| compound | space group | system | method | remark | formation energy E_f [eV] |
|---|---|---|---|---|---|
| Ge1 Pt1 Sn1 | F-43m | neutral Sn monovacancy (V_{Sn}), relative to the pure elements, supercell of 24 atoms | r2SCAN meta-GGA | doubtful | 0.9 |
| Ge1 Hf4 Sn1 | P4/mcc | neutral H at an interstitial site (Hᵢ), relative to the pure elements, supercell of 24 atoms | DFT-LDA | doubtful: it includes the strain energy of another functional's geometry | -1.4 |
| VW3CN3 | P3m1 | neutral N interstitial, 32-atom cell, from the pure elements | DFT-LDA | doubtful: it includes the strain energy of another functional's geometry | 2.2 |
| As1 Cr3 | Pm-3n | neutral H at an interstitial site (Hᵢ), relative to the pure elements, supercell of 32 atoms | HSE06 hybrid DFT | doubtful: it includes the strain energy of another functional's geometry | 0.9 |
| Hf3 S5 Te3 Zr1 | Pm | neutral S monovacancy (V_{S}) (site 1 of 5), relative to the pure elements, supercell of 24 atoms | PET-OMat-S (machine-learned potential) | doubtful: it includes the strain energy of another functional's geometry | 3.8 |
| Ca2 Rh3 Zn1 | R-3m | neutral Ca-on-Zn antisite (Ca_{Zn}), relative to the pure elements, supercell of 24 atoms | HSE06 hybrid DFT | doubtful: it includes the strain energy of another functional's geometry | 1.8 |
| Cu1 Ni1 Si2 Y1 | I-4m2 | neutral Si monovacancy (V_{Si}), relative to the pure elements, supercell of 25 atoms | r2SCAN meta-GGA | - | 2.9 |
| CdCl2 | - | neutral Cl vacancy in a sheet, 36-atom cell, Cl-rich | DFT (PBEsol) | - | 3.4 |
| C2 Hf1 N1 Ti2 | I4mm | neutral C monovacancy (V_{C}) (next to 4 Hf and 2 Ti), relative to the pure elements, supercell of 30 atoms | optPBE-vdW | doubtful: it includes the strain energy of another functional's geometry | 0.9 |
| Be1 Se1 Te1 Zn1 | Pmm2 | neutral Te monovacancy (V_{Te}), relative to the pure elements, supercell of 32 atoms | PET-OMat-S (machine-learned potential) | - | 2.6 |
| Cd5 Pb1 S6 | Pm | neutral S monovacancy (V_{S}) (site 4 of 6), relative to the pure elements, supercell of 24 atoms | DFT-LDA | doubtful: it includes the strain energy of another functional's geometry | 3.2 |
| La2GeMoO8 | I-4 | neutral O vacancy (next to 1 Ge), 24-atom cell, from the pure elements | HSE06 hybrid DFT | doubtful: it includes the strain energy of another functional's geometry | 4.2 |
| F2 O1 Re1 | - | neutral F monovacancy (V_{F}) (site 2 of 2) in a sheet, relative to the pure elements, supercell of 32 atoms | HSE06 hybrid DFT | doubtful: it includes the strain energy of another functional's geometry | 3.4 |
| Mn4FeGe3 | P-31m | neutral Ge vacancy, 32-atom cell, from the pure elements | MS2 | doubtful: it includes the strain energy of another functional's geometry | 2.5 |
| La13 Zn2 | P-1 | neutral La monovacancy (V_{La}) (site 1 of 7), 30-atom host supercell, La-rich regime | SevenNet-0 (machine-learned potential) | - | 0.4 |
| Ga2 Ir3 La3 | P2₁/m | neutral Ga-on-Ir antisite (Ga_{Ir}) (8-fold site), relative to the pure elements, supercell of 32 atoms | vdW-DF-C09 | doubtful: it includes the strain energy of another functional's geometry | 0.3 |
| Y6Ge2SbSe3 | P-1 | neutral Sb-on-Y antisite (next to 1 Ge, 2 Sb and 3 Se), 36-atom cell, from the pure elements | r2SCAN meta-GGA | - | 3.5 |
| Se | P212121 | neutral Se vacancy (site 4 of 4), 32-atom cell, from the pure elements | rVV10 | - | 0.2 |
| Hf1 N4 Zr3 | P-6m2 | neutral Zr monovacancy (V_{Zr}) (site 1 of 2), relative to the pure elements, supercell of 32 atoms | OFR2 | doubtful: it includes the strain energy of another functional's geometry | 4.3 |
| Mo1 Te8 V2 W1 | P3m1 | neutral Te monovacancy (v_{Te}) (site 7 of 8), relative to the pure elements, supercell of 48 atoms | r2SCAN meta-GGA | doubtful: it includes the strain energy of another functional's geometry | 1.3 |
| Ba1 O6 Pb1 Ti2 | Amm2 | neutral Pb-on-Ti antisite (Pb_{Ti}), relative to the pure elements, supercell of 30 atoms | r2SCAN meta-GGA | - | 8.0 |
| In2 O1 Sc6 | Fm-3m | neutral Sc monovacancy (V_{Sc}), relative to the pure elements, supercell of 36 atoms | SevenNet-l3i5 (machine-learned potential) | - | 1.2 |
| Ti5TaAl6 | Cmmm | neutral Ti vacancy (next to 8 Al, 1 Ta and 3 Ti), 36-atom cell, from the pure elements | MACE-MPA-0 (machine-learned potential) | - | 2.0 |
| L12 PuAl₃ | - | neutral Pu-on-Al antisite (Pu_{Al}), 32-atom host supercell, Pu-rich regime | r2SCAN meta-GGA | not the ground state; doubtful: it includes the strain energy of another functional's geometry | -0.5 |